First-principles data

PBEsol on r2SCAN+rVV10 geometries run on H⁺ bonded to N at the 180° (21-30) domain wall in wurtzite AlN, an IDB* with a kink every 2½ cells, whose step moves those kinks, charge +1, one defect per 123 Å² of wall (remark: not checked against measurements; uncorrected for its images' field, which can attract the wall) finished: binding energy to the wall (positive if they attract) = 0.551 eV, size of its energy difference between the two domains = 0.000 eV
LDA on r2SCAN+rVV10 geometries run on chromium substituted on the hafnium site at the 180° domain wall on (010) in ferroelectric Pca2_1 Hf0.5Zr0.5O2, with the tetragonal pattern reversed and the polar layers in register, which is locally Pbca, cations ordered in planes that alternate along c, charge -1, defect at (0, 0, 0) of the non-polar parent's cell, one defect per 53 Å² of wall (remark: not checked against measurements; uncorrected for its images' field, which can attract the wall) finished: binding energy to the wall (positive if they attract) = 0.010 eV, size of its energy difference between the two domains = 0.001 eV
r2SCAN on r2SCAN+rVV10 geometries run on O interstitial at the 180° domain wall on (100) in polar orthorhombic (Pca21) HfO2, with the tetragonal pattern reversed and the polar layers in register, charge -2, defect at (0, 0, 0.5) of the non-polar parent's cell, one defect per 51 Å² of wall (remark: not checked against measurements; the interstitial leaves its cage as the wall passes; the defect changes its form as the wall passes; a layer can be half reversed, so the wall's places are only nominal; the extra O can hold its layer partly reversed; the wall slides freely from some places; uncorrected for its images' field, which can attract the wall) finished: binding energy to the wall (positive if they attract) = 0.378 eV
LDA on r2SCAN+rVV10 geometries run on Be_Ga at the 180° (21-30) domain wall in wurtzite GaN, an IDB* with a kink every 2½ cells, whose step moves those kinks, charge -1, one defect per 87 Å² of wall (remark: not checked against measurements; uncorrected for its images' field, which can attract the wall) finished: binding energy to the wall (positive if they attract) = 0.135 eV, size of its energy difference between the two domains = 0.000 eV
r2SCAN on r2SCAN+rVV10 geometries run on B in place of Ga at the 180° domain wall on (11-20) in wurtzite GaN, the armchair inversion boundary, charge 0, one defect per 114 Å² of wall (remark: not checked against measurements) finished: binding energy to the wall (positive if they attract) = 0.265 eV, size of its energy difference between the two domains = 0.000 eV
r2SCAN on r2SCAN+rVV10 geometries run on aluminum substituted on the hafnium site at the 180° domain wall on (010) in ferroelectric Pca2_1 HfO2, with the tetragonal pattern kept and the polar layers in register, at -2% biaxial strain across the polar axis, charge -1, defect at (0, 0, 0) of the non-polar parent's cell, one defect per 52 Å² of wall (remark: not checked against measurements; the wall slides freely from some places; the wall is held partway through a step, so it depends on the defects' spacing; uncorrected for its images' field, which can attract the wall) finished: binding energy to the wall (positive if they attract) = 0.216 eV